DFT results

## Suzuki phase Li₆MgF₈, (110) in-plane biaxial strain of +2%
HSE06@PBE results
calculated minimum vertical band gap: 10.46 eV